DFT results

crystal; symmetry; case; functional; remark; smallest-magnitude principal value of the ⁹¹Zr hyperfine tensor [MHz]; ⁹¹Zr hyperfine interaction tensor eigenvalue of second-largest magnitude [MHz]; ⁹¹Zr hyperfine interaction tensor eigenvalue of greatest magnitude [MHz]
ZrSiO4; I41/amd, no. 141; V_O-La_Zr pair, charge 0, spin 1/2, about Cs symmetry, nucleus: Zr with 7 O at 2.06 to 2.26 Å, 3.17 Å from the atom with the most spin; HSE06; "this charge is never the stable one; the isotropic part is numerically unsure by about 3 MHz; the isotropic part lacks core polarization"; -1.32; 6.56; 7.33
monoclinic ZrO2; P21/c, no. 14; O_i-Cl_O pair, charge -2, spin 1/2, on the O site with 3 Zr at a mean 2.09 Å, about C1 symmetry, nucleus: Zr with 7 O at 2.05 to 2.28 Å, 5.63 Å from the atom with the most spin; HSE06; "hardly checked against measurements for such a metal; much of the isotropic part may be the PAW potential's error; the isotropic part is numerically unsure by about 3 MHz; the orbital term is left out, and may be large; the isotropic part lacks core polarization"; -4.66; -5.29; -5.50
ordered Hf0.5Zr0.5O2; Pc, no. 7; O_i-W_Hf pair, polar orthorhombic phase, Hf and Zr in alternate (001) planes, charge -2, spin 1, about C1 symmetry, nucleus: Zr with 8 O at 2.06 to 2.87 Å, 3.51 Å from the atom with the most spin; HSE06; "hardly checked against measurements for such a metal; the isotropic part is numerically unsure by about 3 MHz; the isotropic part lacks core polarization"; -4.75; -5.32; -5.98